When tetragonal Pt4Zn3Al in No. 139 is calculated with r²SCAN, the dNN(Pt–Al) is 2.64 angstrom and the dNN(Pt–Zn) is 2.64 angstrom. We ran r2SCAN+rVV10 on KBa2AsO in P4/mmm and found that its dNN(K–O) is 2.53 angstrom, its dNN(Ba–O) is 2.64 angstrom and its dNN(Ba–As) is 3.66 angstrom. We ran r²SCAN on rhombohedral Ni2Sb3 in No. 167 and found that its formation energy is -0.18 eV atom⁻¹. We ran r2SCAN+rVV10 on tetragonal Fr5AgCl4 in No. 139 and found that its average QTAIM charge of Fr is 0.83 e, its average QTAIM charge of Ag is -0.68 e and its average QTAIM charge of Cl is -0.87 e.